DFT results

compound  space group  case  theory  calculated band gap [eV]
TiRuCoAl  Pmmm  -  DFT-PBEsol  0.00
hexagonal Ti4InN2S  P-6m2, #187  under biaxial strain of +2.4% in the (11-20) plane, other dimensions fixed  HSEsol  0.00